First-principles data

- alpha-aluminum(III) oxide, substitutional Ge on the Al site adjacent to substitutional N on the O site, ground-state configuration in each charge state: DD-r2SCAN (remark: not checked against measurements) (+1/0) charge transition level above the VBM 3.14 eV, pressure coefficient of the (+1/0) transition level relative to the valence band maximum -3 meV/GPa, pressure coefficient of the depth of the (+1/0) charge transition level below the conduction band edge 53 meV/GPa
- AlH(CH₃)₂ + SiF₄ → AlH(CH₃)F + SiF₃CH₃ (gas-phase ligand exchange): transition-state theory with Eckart tunneling on PBE0-D3(BJ)//ωB97X-D3(BJ) (remark: not checked against measurements) log10 of the high-pressure-limit rate constant (cm³ molecule⁻¹ s⁻¹) at 100 °C -19.4, log10 of the high-pressure-limit rate constant (cm³ molecule⁻¹ s⁻¹) at 200 °C -18.4, log10 of the high-pressure-limit rate constant (cm³ molecule⁻¹ s⁻¹) at 300 °C -17.7, log10 of the high-pressure-limit rate constant (cm³ molecule⁻¹ s⁻¹) at 400 °C -17.2
- AbbA CbbC In₂SeTe homobilayer of GaSe-type layers, sequence Se-In-In-Te / Te-In-In-Se from the bottom up, stacking listed bottom to top, anions in uppercase: DFT (LDA) (remark: not checked against measurements) valence band edge Ev relative to the vacuum above the top surface -5.563 eV, vacuum-aligned CBM (top-side vacuum reference) -4.785 eV
- In₂O₃ (amorphous), reaction In-O + CH3OH → In-OCH3 + H-O of one molecule with one In-O bond, at a 2.12 Å bond chosen for low product energy, attacked In: 6 O, leaving O: 4 In at 94°, 94° and 115° to the bond: r2SCAN on r2SCAN+rVV10 geometries (remark: the same calculation in r2SCAN+rVV10 missed its lab check on reaction energies; a learned potential made the glass; other bonds change too; the search is unsure in glasses with a metal; the molecule splits at another bond first; the attacked bond doesn't fully break) reaction energy ΔE referenced to the isolated molecule and the bare glass, negative if favorable 0.93 eV
- bimolecular gas-phase O-transfer step from NiCl₂ + N₂O to NiOCl₂ + N₂: CCSD(T)//ωB97X-D3(BJ) (remark: the same calculation in ωB97M-V missed its lab check on activation energies; a far lower saddle may exist; its basis overbinds saddles with such heavy atoms, so the barrier is probably too low) activation enthalpy at 298 K (from separated reactants, quintet path) 272.4 kJ/mol
- HCHO* → CH₂* + O* on Rh(111) precovered with 6.0 Cl/nm², supercell area of 1.01 nm²: r2SCAN+rVV10//rev-vdW-DF2 (remark: the same calculation in rev-vdW-DF2 missed its lab check on clean surfaces' barriers; the slab's lower magnetic state isn't used) Ea from the adsorbed reactant 1.38 eV, activation energy of the reverse reaction from the separately adsorbed products 1.27 eV, energy of the activated complex relative to the reactant in the gas phase 0.55 eV, difference in gas-referenced transition-state energy between the covered and clean surfaces (covered − clean) 0.80 eV
- wurtzite AlN (P63mc), S on N's site next to a vacancy of Al, net spin 3 μB at charge +1 and 2 μB at charge 0: HISS (remark: the spin is unsure; such barriers missed their lab check, and real ones can be far lower) classical hole-capture energy barrier from the crossing of the configuration-coordinate curves, initial charge 0 0.42 eV, Marcus hole-capture barrier, q = 0 0.40 eV
- rutile tin(IV) oxide (P4₂/mnm, no. 136), substitutional Tc on the Sn site, charge +1, spin 1, about C2h symmetry, nucleus: Sn with 6 O at 2.05 to 2.13 Å, 3.2 Å from the atom with the most spin, mean of 2 alike: DFT-HSE06 (remark: the isotropic part lacks core polarization) principal ¹¹⁹Sn hyperfine coupling constant of smallest magnitude -294 MHz, intermediate-magnitude principal value of the ¹¹⁹Sn hyperfine tensor -294 MHz, principal ¹¹⁹Sn hyperfine coupling constant of largest magnitude -318 MHz
- amorphous InGaZnO_x (In/Ga/Zn molar ratio 1/3/2), 11 non-hydroxyl O atoms (those within 4 Å of the defect) at interstitial H (charge +1; as a hydroxyl; nearest metals Zn at 2.2 Å, Zn at 2.4 Å, In at 2.6 Å, Zn at 2.6 Å and Ga at 2.9 Å): DFT-r2SCAN (remark: not checked against measurements; a learned potential made the glass; without the cell's charged background, about 0.2 eV higher per unit of positive charge) mean initial-state chemical shift in O 1s binding energy with respect to the same sites in the defect-free host 0.11 eV
- α-cristobalite SiO2(101) with 4.9 single silanols per nm², band of the bend of SH bonded to Hf (mixed with the torsion of OH bonded to Si; one mode per cell) at the reacting site after the step O-HfBr3* + H2S → O-HfBr2(SH)* + HBr (earlier: HfBr4 binds at O-H and loses Br as HBr), 1.6 nm² cell: r2SCAN+rVV10 (remark: such values missed their lab check in r2SCAN+rVV10; the product may have lower forms) harmonic frequency ω 615 1/cm, harmonic frequency with H replaced by D 446 1/cm
- a shorted capacitor of tetragonal (P4mm) BaTiO3 (001) between Pt(001) electrodes, 17 cation planes thick, ending in TiO2, fcc Pt strained to fit the film, abrupt single-domain model, with Sn in place of all the outermost cations at its top interface, polarized toward the top interface, reached by spontaneous reversal from the opposite polarity: HSE06 band edges on the r2SCAN+rVV10 line-up (remark: this method missed its lab check) n-type SBH (polarization away from the interface) 0.87 eV, EC − EF at the interface that the polarisation points towards 1.98 eV, depth of the valence-band maximum below the electrode Fermi level (P away from the interface) 2.49 eV, Φp (P pointing toward the interface) 1.38 eV
- 3C-carborundum, substitutional Cl on the C site, defect charge +2, spin magnetic moment 1 μB: DFT-r2SCAN isotropic on-site force constant of Cl 10.1 eV/Å²
- reaction CoCp(CO)2* → Co(CO)2* + (Cp)* on Si-terminated CoSi2(111) precovered with 5.4 CH3 per nm², supercell area of 1.49 nm²: RPBE//rev-vdW-DF2 (remark: the surface itself rearranges; DFT didn't follow the whole path; the clean surface's value is doubtful) difference in gas-referenced transition-state energy between the covered and clean surfaces (covered − clean) 0.15 eV
- •N≡Ga3 dangling bond with an added F, near the interface of Al₂SiO₅ on GaN(0001), 1.2 Å from the Al₂SiO₅/N-face GaN(000-1) interface (interface 2), on the GaN side: HISS (remark: one site in one model; the site was built around H, so may be tight; a lower structure may be missing; the passivant doesn't stay bonded at the defect; the defect moves or rebonds away from this site; its depth differs with its charge; not checked against measurements) final-minus-initial energy of the passivation reaction, exchanging atoms with molecular F₂, at EF = Ev + Eg/2 of GaN -3.22 eV, ΔE_pass for HF → 1/2 H₂ passivation (exothermic < 0), EF at midgap of GaN -0.18 eV
- Rh(PF₃)₂* → Rh(PF₃)* + PF₃* reaction on Si-precovered (12.6 Si/nm²), Si-terminated RhSi(011) of MnP type with axes b < a < c, supercell area of 1.58 nm²: RPBE//rev-vdW-DF2 (remark: the barrier may be too high, as the path starts above the reactants' lowest state; the search may have missed a lower arrangement of the layer) Ea from the adsorbed reactant 0.94 eV, activation energy of the reverse reaction from the separately adsorbed products 0.92 eV, difference in gas-referenced transition-state energy between the covered and clean surfaces (covered − clean) -0.54 eV
- non-crystalline In-Zn oxide of metal composition In:Zn = 1:2, In atom (with a share of the trapped electrons; neighbours O at 2.16, 2.18, 2.27 and 2.38 Å; nearest metal Zn at 2.67 Å; 1.72 Å from the defect) at an O vacancy with one H 2.6 Å away (charge -1; as H on metal; the missing O was bonded to 2 In and 1 Zn; the metals nearest to the vacant site are Zn at 1.7 Å, In at 1.7 Å, In at 1.9 Å, In at 3.2 Å and Zn at 3.7 Å): r2SCAN ΔSCF (remark: not checked against measurements; a learned potential made the glass; metals trap two of the electrons, and in HSE06 such forms are almost never as stable as charge +1; without the cell's charged background, about 0.2 eV higher per unit of positive charge) core-electron binding energy shift ΔCEBE of In 3d from the In mean in the defect-free film 0.00 eV
- α-AlF₃(01-12) at its fivefold-coordinated site, ligand transfer F* + Zn(C2H5)2 → C2H5* + ZnF(C2H5), which hands C2H5 to a top Al atom (originally bonded to 5 F), 1.92 nm² supercell: r2SCAN+rVV10 q_Bader(Al, reacting atom) at the TS 2.60 e, q_Bader(F, reacting atom) at the TS -0.86 e, q_Bader(Zn, reacting atom) at the TS 1.04 e, q_Bader(C, reacting atom) at the TS -0.62 e
- NH-terminated TiN(111) with NH at every N site of the next layer, reaction N-H* + SiCl4 → N-SiCl3* + HCl (first ligand exchange), 0.93 nm² supercell: r2SCAN+rVV10 zero-point vibrational contribution to the activation energy out of the adsorbed precursor state -0.14 eV, zero-point vibrational contribution to the energy of the activated complex, relative to the separated reactants -0.13 eV, zero-point energy correction to the adsorption energy before reaction 0.01 eV, ZPE(separated products) − ZPE(separated reactants) -0.10 eV
- Si-N cleavage reaction in the SiN_x wet etch by aqueous H₃PO₄ (model cluster Si(NH₂)₂(OH)-NHSiH₃), associative attack at 1 molar etchant, with 4 more water molecules included explicitly: LC-ωPBE-D3(BJ)/SMD//B3LYP-D4 (remark: this method missed its lab check; the vibrations don't confirm a saddle) G_rel of the 1st TS (forming Si–O bond, 25 °C, zero at separated reactants) -5.0 kJ/mol
- gaseous SiH(OMe)3, name: trimethoxysilane: binary-encounter-Bethe (BEB) theory on G0W0 levels//ωB97X-D3(BJ) (remark: not checked against measurements) position of the maximum in the electron ionisation cross-section 82 eV
- AlSb (F-43m), Cu on Al's site: DFT-HSE06 (remark: this method missed its lab check on levels) 300 K emission peak width (FWHM) for capture of a CBM electron by the -1 charge state 0.20 eV
- Ga_As near the interface of Al₂O₃ on GaAs(001) with As termination, 9.4 Å into the GaAs from interface 2, the lower As-terminated (001) face of GaAs against Al2O3, at a site bonded to 4 Ga: DFT-HSE06 (remark: one site in one model; one charge is only metastable; not converged with the cell's size; this method missed its lab check) position of the vertical +1 → 0 level above the top of the valence band of GaAs 0.20 eV, reorganization energy in the final charge state, q = +1 → 0 0.22 eV, ΔQ (+1/0) 2.9 amu^½ Å
- Cl substituting for Cu at the coincidence interface of Al-terminated θ-CuAl2(001) with TiN(001), one solute atom per 0.72 nm², matched at 1:4 surface cells, rotated by 0°, TiN strained by 0.3% and 0.3%: DFT-r2SCAN (remark: not checked against measurements; an idealized interface, with no sites tried inside the TiN) free-surface segregation energy from its most stable form, off the lattice sites beside an empty Cu site, in bulk CuAl2 (negative if bound) (solute on the CuAl2 fracture surface) -3.15 eV
- non-crystalline In-Zn oxide of metal composition In:Zn = 1:3, Zn atom (bonded to 4 O; 2.53 Å from the defect) at an O vacancy with one H 3.4 Å away (charge -1; as H on metal; the missing O was bonded to 4 Zn; the metals nearest to the vacant site are In at 1.8 Å, Zn at 1.9 Å, Zn at 1.9 Å, Zn at 2.7 Å and Zn at 3.1 Å): LAK on r2SCAN geometries (remark: such values missed their lab check; a learned potential made the glass; it may ionize in a larger cell; metals trap two of the electrons, and in HSE06 such forms are almost never as stable as charge +1) ⁶⁷Zn NQCC (C_Q) 33.7 MHz